Compound; System; Functional; Remark; Log10 of the uptake rate on hydroxylated Si over that on HfO2 (250 °C)
Si(100)-(2×1), with one OH and one H on each dimer, and every OH on the same side of the row versus amorphous HfO2 with 6.7 OH per nm²; "initial uptake of MoO2Cl2 after the inhibitor (dimethylamino)trimethylsilane (100 Pa; a full layer wherever it stays), under 10 Pa of precursor"; transition-state theory on HSE06-D3(BJ)//r2SCAN+rVV10 (no better than guessing on published processes); "r2SCAN+rVV10 missed its lab check on sticking probabilities; first steps on ideal surfaces, not a film's selectivity; one patch of a glass that a learned potential made; this approach missed its lab check on selectivity; uptake on hydroxylated Si may be too low"; -26.6